## AcAl2Si2 (P4/nmm)
DFT (r2SCAN) results
density: 5.28 g/cm³
energy above competing phases: 115 meV/atom
cohesive energy: 4.30 eV/atom
states at Fermi level: 0.42 per eV per atom

## rhombohedral La2Co17 (R-3m)
DFT (PBE) results
volume: 13.2 Å³/atom